Calculated properties

titanium orthosilicate (TiSiO4) in C2, no. 5 was studied in PBE, where its shortest distance from Ti to its first shell of neighbours equals 1.813 Å and its longest distance from Ti to its first shell of neighbours equals 1.818 Å.
Within PBE, Hf3Zr2TiN6 in Cm, no. 8 is found to have a shortest distance from Ti to its first shell of neighbours of 2.199 Å and a longest distance from Ti to its first shell of neighbours of 2.293 Å.
Within PBEsol, TiVO4 in Pc, no. 7 is found to have a shortest distance from Ti to its first shell of neighbours of 1.853 Å and a longest distance from Ti to its first shell of neighbours of 2.112 Å.
Within PBE, WTi2SnS8 in C2/m, no. 12 is found to have a shortest distance from Ti to its first shell of neighbours of 2.428 Å and a longest distance from Ti to its first shell of neighbours of 2.458 Å.
ordered TiSi0.625Ge0.375 in C2/m, no. 12 was studied in PBE, where its shortest distance from Ti to its first shell of neighbours equals 2.599 Å and its longest distance from Ti to its first shell of neighbours equals 3.065 Å.